Crystal, Symmetry, System, Theory, Result
alpha-PbO2-type CaCl2, -, (110) slab, r²SCAN, γ_surf 0.28 J m-2
TiCu2Se3, C2/m, -, "the learned potential PET-MAD, at its own relaxed structure and not DFT's", mean atomic volume of the MLFF-optimized structure 21.17 Å3/atom; ML-potential energy of formation for structures optimised with the same potential -0.759 eV per atom; energy relative to competing phases from a machine-learning potential at its own optimized geometries 14 meV atom⁻¹
GaCdSc6C2, Fm-3m, -, r2SCAN with the coupling to phonons, electronic heat capacity coefficient γ_el (r2SCAN functional) 24.07 mJ/(mol K²)
TaTiF7, I4/mmm, -, r2SCAN+U+rVV10, decomposition energy (negative if stable) 8 meV atom⁻¹
Fe4Rh3Ir9, Pm-3n, along: 1 0 0, r²SCAN, ideal tensile strength along ⟨100⟩ 39.3 GPa; ε at σ_max in tension 20 %
Ru2MnSe5, R3m, -, r2SCAN+rVV10, volume 21.2 Å3/atom
Hf3S5, P-1, -, r2SCAN+rVV10, volume 20.5 Å3/atom
Y2Fe2GaGe2Si, Amm2, "double counting: fixed, bands: r2scan, kelvin: 600", r2SCAN+DMFT at 600 K with a fixed double counting, "magnetic-ion character at the poorer band edge in DMFT, set to 0 if gapless or if a wide band determines the gap 0.00 %"
CrScTe2, P-3m1, -, r²SCAN, B_0 54 GPa
AgLiGeO2, P42/mnm, -, r²SCAN, magnetic moment 0.00 μ_B/atom
Cr2Fe3O6, P-1, -, r2SCAN+U, B_0 149 GPa
Ca2NiMoO6, C2/m, -, r2SCAN+U, volume 11.5 Å3/atom
Zn3Sb2As4, P43212, -, r2SCAN+rVV10, magnetic moment 0.00 μ_B/atom
TlCuO2, R-3m, -, r²SCAN, volume 15.3 Å3/atom
NaSr6BiPo6Te2, Fm-3m, -, HSE06 with spin-orbit coupling, computed energy gap 0.85 eV
SnNi2O5, C2/c, -, r2SCAN+U+rVV10, mass density 6.48 g/cc; decomposition energy (negative if stable) 57 meV atom⁻¹; DOS at the Fermi level 0.18 per eV per atom